Simulation summary

According to r²SCAN, BiMnS2Cl [Pnma] has an E_f of -0.9 eV/atom.